Computed values

crystal & space group & functional & result \\
\hline
LaMg4Ni2 & Cmmm & r²SCAN & energy of formation -0.11 eV/atom \\
Fe3Ru & P4/mmm & r²SCAN & wavelength (dip in reflectance) 480 nm; reflectance (dip in reflectance) 55 % \\
AsAuEu & #194 & r²SCAN & reflectance (450 nm) 46 %; reflectance (550 nm) 46 %; reflectance (633 nm) 43 %; reflectance (650 nm) 42 % \\
Rb$_2$SiF$_6$ (rubidium fluosilicate) & #225 & r²SCAN & bulk modulus 22 GPa \\